Simulation summary

(100) Nb3Ge2 surface (space group P4/mbm, tetragonal), slab thickness = 6.8 Å; r2SCAN+D3(BJ); electronic density of states near the Fermi level (within about 0.2 eV) 0.937 states/eV per atom
NiAlSn (space group F-43m, cubic), V_Sn⁰, periodic cell with 24 atoms; DFT (PBEsol); electronic density of states near the Fermi level (within about 0.4 eV) 0.403 states/eV per atom
(110) NiPS surface (space group Pca2_1, orthorhombic), slab thickness = 7.7 Å; DFT-LDA; workfunction 5.20 eV
Hf5S2Se6Te2 (space group P3m1, trigonal), P_Te (site 1 of 2), 1/6 substitution; r2SCAN meta-GGA (remark: doubtful: it includes the strain energy of another functional's geometry); substitutional energy 1.03 eV